Simulation summary

## GaN (10$\bar{1}$0) slab with every top Ga bonded to one NH$_2$ and every top N to one H, after swapping 2.0 NH$_2$/nm² for F, 0.99 nm^2 surface supercell
HSE06//r²SCAN+rVV10 results
shift of the vacuum level from the unmodified surface (against the potential deep in the slab): 0.65 eV

## chlorine-terminated (100) surface of Si$_{0.5}$Ge$_{0.5}$ in the 2×1 reconstruction, each dimer atom singly capped, following adsorption of 6.5 oxygen atoms per square nanometer, 1.23 nm^2 surface supercell
HSE06//r²SCAN+rVV10 results
remark: a rebuilt layer, which a real surface needn't reach; one random arrangement of the alloy; r2SCAN+rVV10 missed its lab check on level shifts
shift of the vacuum level from the unmodified surface (against the potential deep in the slab): -0.63 eV

## diamond(111), with one H on each top C atom, after adsorbing 1.1 HF per nm², 0.88 nm² cell
r²SCAN+rVV10 results
remark: a rebuilt layer, which a real surface needn't reach; this coverage is unstable against its neighbours, or a lower structure was missed; this method missed its lab check on level shifts
shift of the vacuum level from the unmodified surface (against the potential deep in the slab): 0.40 eV

## reconstructed alpha-cristobalite SiO$_2$(101) slab with NH$_2$, 3.7 HF per nm² adsorbed, 1.63 nm^2 surface supercell
RPBE//r²SCAN+rVV10 results
remark: the surface is metastable, as it has a lower form
shift of the vacuum level from the unmodified surface (against the potential deep in the slab): 0.36 eV

## initially bare 4H-SiC(11-20), after adsorbing 3.7 I per nm², 1.07 nm² cell
r²SCAN+rVV10 results
remark: this method missed its lab check on level shifts
shift of the vacuum level from the unmodified surface (against the potential deep in the slab): -0.23 eV

## 1L-MoS$_2$ after adsorption of 1.4 H/nm², 1.40 nm^2 surface supercell
rev-vdW-DF2//r²SCAN+rVV10 results
shift of the vacuum level from the unmodified surface (against the potential deep in the slab): -0.23 eV

## initially bare amorphous Al2O3, after replacing 5.4 O per nm² by 2 Cl each, 1.11 nm² cell
RPBE//r²SCAN+rVV10 results
remark: a rebuilt layer, which a real surface needn't reach; one patch of a glass that a learned potential made
shift of the vacuum level from the unmodified surface (against the potential deep in the slab): 1.57 eV

## initially clean anatase TiO$_2$(001) after substitution of 7.0 O atoms per nm², each by 2 Br, 1.28 nm^2 surface supercell
HSE06//r²SCAN+rVV10 results
remark: a rebuilt layer, which a real surface needn't reach; the starting surface has a lower form
shift of the vacuum level from the unmodified surface (against the potential deep in the slab): 1.05 eV

## initially bare monoclinic WO$_3$ (001) surface at a HBr coverage of 0.9 nm⁻², 1.08 nm^2 surface supercell
RPBE//r²SCAN+rVV10 results
shift of the vacuum level from the unmodified surface (against the potential deep in the slab): 0.19 eV

## initially bare Si(111), with adatoms and rest atoms (2×2), after adsorbing 3.9 HCl per nm², 1.53 nm² cell
HSE06//r²SCAN+rVV10 results
remark: a rebuilt layer, which a real surface needn't reach; r2SCAN+rVV10 missed its lab check on level shifts
shift of the vacuum level from the unmodified surface (against the potential deep in the slab): 0.44 eV

## initially clean α-MoO$_3$(010) surface after adsorption of 1.5 HCl molecules per nm², 1.29 nm^2 surface supercell
RPBE//r²SCAN+rVV10 results
remark: the slab may be too thin
shift of the vacuum level from the unmodified surface (against the potential deep in the slab): 0.00 eV

## rearranged F-bearing amorphous HfO$_2$ surface at an adsorbed HF coverage of 6.7 nm⁻², 1.20 nm^2 surface supercell
r²SCAN+rVV10 results
remark: a rebuilt layer, which a real surface needn't reach; one patch of a glass that a learned potential made
shift of the vacuum level from the unmodified surface (against the potential deep in the slab): -0.34 eV